Crystal & Space group & System & Functional & Remark & Result \\
\hline
HgCu$_2$GeS$_2$Se$_2$ & C2 & Bi on the Se site (BiSe), 1 of 8 replaced & HSE06 & - & substitution energy E$_{sub}$ 1.87 eV \\
Sn2TiPtS4Te4 & Cm & - & PET-MAD-S 1.6 (machine-learned potential) & - & formation enthalpy -0.53 eV per atom \\
(10$\bar{1}$1)-oriented Pt$_3$Hf$_2$Mg$_2$ surface & R$\bar{3}$m & film 11.7 angstroms in thickness & HSE06 & - & theoretical energy band gap 0.00 eV \\
Al$_9$CuAgTi & P4mm & neutral Al monovacancy (VAl) (next to 8 Al, 2 Cu and 2 Ti), 24-atom supercell, elemental reference states & PET-OMat-S (machine-learned potential) & - & formation energy E$_f$ 0.98 eV \\
YSc2Pd3 & P4/mmm & - & r2SCAN & - & density of states within about 0.2 eV of the Fermi energy 0.592 states/eV per atom \\
CrW$_4$VN$_6$ & P3m1 & Ni on the Cr site (Ni$_{\mathrm{Cr}}$), 1 of 4 replaced & PBEsol & doubtful: the result may have an error that comes from the set-up or the analysis & average distance from the dopant site to its 6 nearest neighbors 2.166 angstrom \\
BiLiBaTe$_3$ & P2$_1$/m & - & LDA & doubtful: it includes the strain energy of another functional's geometry & formation enthalpy -0.91 eV per atom \\
La$_3$Si$_2$N$_3$O$_4$ & I$\bar{4}$m2 & neutral N monovacancy (VN) (site 1 of 2), 48-site supercell & HSE06 & - & theoretical HOMO-LUMO gap 0.000 eV \\
wurtz-stannite CdAg$_2$SiS$_4$ & - & Pd on the Cd site (PdCd), 1 of 4 replaced & PBEsol+DMFT & - & largest long-lived d-shell local moment in the paramagnetic state 0.149 Bohr magnetons; max. instantaneous d moment 0.755 Bohr magnetons \\
BiGa$_4$In & - & (11$\bar{2}$0)-oriented film, ≈7-Å-thick layer & r2SCAN & - & theoretical energy band gap 0.00 eV \\
Rb2OsF2Br4 & C2/m & S substituting for F, 1 in 8 & SevenNet-l3i5 (machine-learned potential) & - & substitution energy E$_{sub}$ 2.54 eV \\
WC-type NbN & - & Pd on the Nb site (PdNb), 1 of 18 replaced & MACE-MPA-0 (machine-learned potential) & - & substitution energy E$_{sub}$ 3.61 eV \\
Al$_5$InSc$_6$ & Immm & neutral Sc monovacancy (VSc) (next to 6 Al, 2 In and 6 Sc), 24-site supercell & PBEsol & - & density of states within about 0.4 eV of the Fermi energy 0.620 states/eV per atom \\
In2SeS & P-6m2 & P substituting for Se, 25% P & PBEsol+D3(BJ) & - & theoretical HOMO-LUMO gap 0.000 eV \\
MgHfIr2 & P4/mmm & - & PET-MAD-S 1.6 (machine-learned potential) & - & compression modulus 163 GPa \\
ordered Sn$_{0.8}$Ge$_{0.2}$S$_{0.9}$Se$_{0.1}$ & P1 & neutral S-on-Sn antisite defect (SSn) (site 5 of 8), 40-atom supercell, elemental reference states & PET-OMat-S (machine-learned potential) & - & formation energy E$_f$ 1.46 eV \\